optB88-vdW predicts that CuAg$_{3}$O$_{2}$ (copper silver oxide) in No. 166 has a frequency of the highest optical mode at Γ in the computed cell of 613.6 cm^-1 and an energy relative to the composition-weighted average of Cu$_{2}$O and Ag$_{2}$O in their Pn$\bar{3}$m forms of -16.09 meV atom⁻¹.
DFT (PBEsol) predicts that the (1 1 0) facet of ScVSi$_{4}$ (scandium vanadium silicide) in No. 22 (4.1 Å film) has a surface energy γ of 1.4 J m-2.
MS2 gives $\mathrm{In_{Si}}$ in Li$_{4}$Rh$_{2}$HgSi (lithium rhodium mercury silicide) in No. 160 (1 in 4) an electronic density of states near the Fermi level (within about 0.4 eV) of 0.364 states/eV per atom.
r2SCAN meta-GGA gives the (1 0 0) facet of KAgSb$_{2}$S$_{4}$ in No. 5 (17.1 Å film) a VBM depth below vacuum of 5.2 eV.